Computed values

EuIr2Si2 (I4/mmm, tetragonal) by DFT-r2SCAN → G 105.8 GPa, elastic modulus (E) 255 GPa
Ca3BiO6 (R-3, rhombohedral) by DFT-r2SCAN → G 21 GPa, elastic modulus (E) 59 GPa
Ga8Bi7Sb (F-43m) by r2SCAN+rVV10 → G 25.6 GPa, elastic modulus (E) 65 GPa
Ta11Al4 (P2/m) by DFT-r2SCAN → G 94 GPa, elastic modulus (E) 241 GPa
CePtSb (F-43m, cubic) by DFT-r2SCAN → G 35 GPa, elastic modulus (E) 95 GPa
LuHf2N (Cmmm) by DFT-r2SCAN → G 70 GPa, elastic modulus (E) 175 GPa
GdGaSn2 (Cmcm, orthorhombic) by DFT-r2SCAN → G 35 GPa, elastic modulus (E) 88 GPa
RbZn4As3 (P4/mmm, tetragonal) by DFT-r2SCAN → G 22 GPa, elastic modulus (E) 54.4 GPa
NaLaO2 (I41/amd, tetragonal) by DFT-r2SCAN → G 36 GPa, elastic modulus (E) 94 GPa
Hf2TiO6 (P42/mnm, tetragonal) by DFT-r2SCAN → G 112.1 GPa, elastic modulus (E) 289 GPa
KGeON (Pca21, orthorhombic) by DFT-r2SCAN → G 38.3 GPa, elastic modulus (E) 100 GPa
FeB2 (Pnma, orthorhombic) by DFT-PBEsol → G 249 GPa, elastic modulus (E) 597 GPa
Ca3MgTe4 (Cmmm, orthorhombic) by DFT-r2SCAN → G 27 GPa, elastic modulus (E) 66 GPa
γ-MgH2 (Pbcn) by DFT-r2SCAN → G 36 GPa, elastic modulus (E) 88 GPa
Gd3Ag4Cd2 (Amm2) by DFT-r2SCAN → G 20 GPa, elastic modulus (E) 55 GPa
L12 MnPd3 (Pm-3m) by DFT-r2SCAN → G 56 GPa, elastic modulus (E) 150 GPa